We ran r2SCAN-L on HgPbSn4TeSSe4 (Cmmm) (remark: doubtful: it includes the strain energy of another functional's geometry) and found that its energy of mixing from Pb2Sn4TeSSe4 and Hg2Sn4TeSSe4 in the Cmmm structure is 0.427 meV/atom.